DFT results

RPBE on rescaled r²SCAN geometries run on cubic ZrN [Fm3̄m], chlorine trapped by the zirconium vacancy, Cl next to 6 N and 4 Zr (remark: not checked against measurements; the small cell strains the interstitial, raising its energy) finished: binding energy of interstitial Cl to the vacancy (positive if they attract, without zero-point energy) = 3.09 eV, binding energy of interstitial Cl to the vacancy (positive if they attract, with zero-point energy from r2SCAN) = 3.11 eV
ωB97M-V//r²SCAN+rVV10 run on amorphous SiO₂ with an OH coverage of 4.1 nm⁻², etch step (*O)3Si(OH) + HBr(g) → (*O)3SiBr + H2O(g) (HBr replacing OH), at a site where one Si atom starts bonded to O at 1.59, O at 1.61, O at 1.64, O at 1.65 Å, 1.45 nm² cell (remark: not checked against measurements; one patch of a glass that a learned potential made; one site of one small amorphous model; the surface is metastable, as it has a lower form) finished: adsorption energy before reaction (negative if bound) = -0.35 eV, reaction energy (from the separated reactants to the separated products) = 0.55 eV, reaction energy (from the separated reactants to the adsorbed products, before desorption) = 0.34 eV, desorption energy of the gaseous product = 0.21 eV
rev-vdW-DF2 run on B–O bond scission of BO* to B* + O* over the Al/Ni termination of NiAl(110) (remark: this method missed its lab check; the barrier may be too low, as DFT didn't follow the whole path) finished: activation barrier from the adsorbed reactant = 1.43 eV
binary-encounter-Bethe (BEB) theory on Hartree-Fock orbitals with an ωB97M-V threshold run on gaseous Si(CF3)Cl, name: chloro(trifluoromethyl)silicon (remark: not checked against measurements) finished: total electron-impact ionization cross section at 70 eV = 9.61 Å², total electron-impact ionization cross section at 100 eV = 9.77 Å², total electron-impact ionization cross section at 200 eV = 8.30 Å², total electron-impact ionization cross section at 500 eV = 5.18 Å², total electron-impact ionization cross section at 1000 eV = 3.22 Å²
r²SCAN+rVV10 run on free-standing HfO₂ slab (parent phase: polar orthorhombic Pca21, orientation: (111), cation layers: 8), polar axis c, with 4 H2O taken up on each face per 45 Å² cell (remark: not checked against measurements) finished: mean bond length of OH bound to 2 cations (at the polarization's positive face) = 2.17 Å, mean Bader charge of OH bound to 2 cations (at the polarization's positive face) = -0.70 e, mean bond length of OH bound to 3 cations (at the polarization's positive face) = 2.28 Å, mean Bader charge of OH bound to 3 cations (at the polarization's positive face) = -0.69 e, mean bond length of H2O bound to 1 cation (at the polarization's positive face) = 2.41 Å, mean Bader charge of H2O bound to 1 cation (at the polarization's positive face) = -0.01 e
r²SCAN+rVV10 run on N₂H₄ on am-Al₂O₃ with a surface OH concentration of 7.2×10¹⁴ cm⁻², coverage 0.90 per nm², intact (remark: one small patch, and a learned potential made the glass; the surface is metastable, as it has a lower form) finished: net Bader charge on the adsorbate = 0.03 e, vacuum level shift on adsorption = -0.71 eV
DLPNO-CCSD(T)/CBS//B3LYP-D4 plus ωB97M-V/SMD solvation run on aqueous reaction with reactants H₂O and Ga(OH)₂(AsH₂)(H₂O) and products AsH₃ and Ga(OH)₃(H₂O), undissociated molecules at 1 mol/L in pure water, no explicit solvent (remark: checked against only a few measurements) finished: Gibbs energy of reaction at 25 °C = -2.5 kJ/mol
PBEsol on r²SCAN+rVV10 geometries run on Sn-substituted rutile TiO₂ (6 Sn_Ti per 8-f.u. cell), one quasi-random cell, stress-free, space group Cm, the ideal rutile cell's axes a ≤ b (remark: not checked against measurements) finished: mean Born effective charge of Ti along a = 5.81 e, mean Born effective charge of Ti along b = 5.81 e, mean Born effective charge of Ti along c = 6.43 e, mean Born effective charge of Sn along a = 4.24 e, mean Born effective charge of Sn along b = 4.24 e, mean Born effective charge of Sn along c = 4.82 e
r2SCAN run on P-3m1 Pt2Al3(01-12) with one adsorbed F atom per cell, 151 Å² surface cell (remark: not checked against measurements) finished: fraction of reflected electrons that keep their in-plane wavevector = 0.96, fraction of electrons reflected into another band = 0.44
ωB97M-V/SMD//B3LYP-D4 with no outer waters run on aqueous conversion of [Nb(SO4)(OH)3(H2O)2] (distorted octahedral, singlet, ligand bound by 1 sulfuryl O) to [NbO(SO4)(OH)(H2O)3] (pentagonal bipyramidal, singlet, ligand bound by 2 sulfuryl O), balanced by liquid water; ligand, in any protonation state: sulfate (remark: not checked against measurements) finished: standard Gibbs energy change at 25 °C = -7.2 kJ/mol
r²SCAN+rVV10 run on originally bare AlN(101̄0) in which 4.3 N per nm² were replaced by 3 F apiece, 0.93 nm² cell (remark: a rebuilt layer, which a real surface needn't reach) finished: number of broken back bonds in the cell = 1
r²SCAN+rVV10 run on W(110) with a terrace O density of 3.5 per nm², etch step *WO2 + *O → WO3(g) (the W is an adatom, and takes O from the terrace), 1.13 nm² cell (remark: not checked against measurements) finished: reaction energy (to the separated products) = 7.16 eV, reaction energy (to the adsorbed products, before desorption) = 0.63 eV, desorption energy of the gaseous product = 6.53 eV
r²SCAN+rVV10 run on SiMe3(NMe2) adsorbed on bare amorphous InGaZnO4, coverage 0.86 per nm², intact (remark: one small patch, and a learned potential made the glass) finished: shortest bond from adsorbate N to surface Zn = 2.07 Å, largest change in Si-N bond length on adsorption = 0.094 Å, largest change in C-N bond length on adsorption = 0.037 Å, largest change in Si-C bond length on adsorption = -0.012 Å
PBE0-D3(BJ) run on gaseous BeI2 finished: dipole moment = 0.00 D, HOMO energy = -8.01 eV, calculated HOMO-LUMO gap = 6.99 eV, zero-point energy = 8.5 kJ/mol, standard entropy at 298 K = 291 J/(mol K), harmonic wavenumber of the strongest infrared band = 889 cm-1
optB88-vdW//rev-vdW-DF2 run on Al(CH₃)₃/Mo(321) adsorption system (remark: the same calculation in rev-vdW-DF2 missed its lab check on binding energies; some starts fell apart, so it may be short-lived) finished: harmonic free energy of adsorption at 10 Pa (200 °C) = -1.00 eV, harmonic free energy of adsorption at 10 Pa (300 °C) = -0.72 eV, harmonic free energy of adsorption at 10 Pa (400 °C) = -0.44 eV
ωB97M-V//ωB97X-D3(BJ) run on gas-phase dissociative ionization e⁻ + Fe(CO)3(NMe3) → Fe(CO)3 + NMe3⁺ + 2 e⁻ (remark: not checked against measurements) finished: thermochemical threshold energy at 0 K = 9.06 eV